DFT results

Formula, Case, Theory, Remark, Result
cubic CdS(110)/cubic CuI(110), -, r²SCAN+rVV10, -, interface separation work (W_sep) 0.85 J m-2; minimum distance across the interface 2.22 Å; dipole-induced energy shift at the interface 0.09 eV
amorphous Si0.8Ta0.2O2.1 on GaN, -, DFT (r2SCAN), a learned potential made the glass, insulator density 3.264 g/cc; ion-clamped dielectric constant of the insulator 2.460
AlSb(110)/SrNb₂O₆(010), -, r²SCAN+rVV10, -, interface separation energy 0.62 J m-2; minimum interfacial distance 1.78 Å; dipole-induced potential shift at the interface 1.02 eV
Bi(0001) on Al2O3(0001) (corundum structure), -, r²SCAN+rVV10 with HSE06 band edges, -, electron injection barrier 5.16 eV
GaP₁₋ₓSbₓ (x = 0.75)/CdS₁₋ₓSeₓ (x = 0.125) heterojunction on a (110) ZnS₀.₃₇₅Te₀.₆₂₅ substrate, -, HSE06 + spin-orbit coupling, this method failed a lab check: barrier for electrons, band offset CBM(CdS₀.₈₇₅Se₀.₁₂₅) − CBM(GaP₀.₂₅Sb₀.₇₅) -0.718 eV
Pm-3m YPd3(100) on P213 RuSi(100), -, r²SCAN+rVV10, this method failed a lab check: work of separation, interface separation energy 3.42 J m-2
film of Ba₃Be on amorphous Al₂O₃, -, r²SCAN with HSE06 band edges, a learned potential made the glass; doubtful, hole injection barrier 5.089 eV
Ir3Y on amorphous ZrO2, -, r²SCAN with HSE06 band edges, a learned potential made the glass; doubtful, hole injection barrier 3.816 eV
RuO₂(110)/Y₃TaO₇(110), -, r²SCAN+rVV10, -, minimum interfacial distance 1.88 Å; dipole-induced potential shift at the interface 0.31 eV
SrTiO₃/LaAlₓSc₁₋ₓO₃ (x = 0.75) heterojunction on a (001) LaAl₀.₇₅Sc₀.₂₅O₃ substrate, -, a dielectric-dependent hybrid + spin-orbit coupling, -, band offset VBM(SrTiO₃) − VBM(LaAl₀.₇₅Sc₀.₂₅O₃) 0.225 eV; theoretical band gap of SrTiO₃ 3.545 eV; theoretical band gap of LaAl₀.₇₅Sc₀.₂₅O₃ 5.934 eV
VB₂(10-12)/Ti₃AlC(100), -, r²SCAN+rVV10, -, interface separation energy 4.67 J m-2; minimum interfacial distance 1.62 Å; work function of VB₂ minus that of Ti₃AlC -0.59 eV
ScAg on AlN(10-10), -, r²SCAN with HSE06 band edges, this method failed its lab check, electron injection barrier 2.63 eV; hole injection barrier 2.98 eV
Pt_Ti substitutional defect at the C54 TiSi₂(311)/Si(111) interface, sheet concentration of 0.43×10¹⁴ atoms/cm², DFT (r2SCAN), another sort of site lies lower; an idealized interface; this method failed its lab check, change in n-type Schottky barrier height (doped − undoped) 0.01 eV
interface between Ba(110) and Ga-terminated Ti₂GaC(0001) (211 MAX structure), -, r²SCAN+rVV10, -, work of interfacial separation per unit area 1.85 J m-2; work of adhesion (limited to the metal's work of cohesion) 0.80 J m-2; wetting angle 0 degrees; separation between the metal and substrate slabs 2.26 Å
hexagonal GaN(10-10)/As₂Te₃(100) interface, -, r²SCAN+rVV10 with HSE06 band edges, -, band offset VBM(GaN) − VBM(As₂Te₃) -0.88 eV; band offset CBM(GaN) − CBM(As₂Te₃) 1.66 eV
GaP(110)/NbRuSb(110), -, r²SCAN+rVV10, -, interface separation energy 1.88 J m-2; minimum interfacial distance 2.38 Å; dipole-induced potential shift at the interface 0.90 eV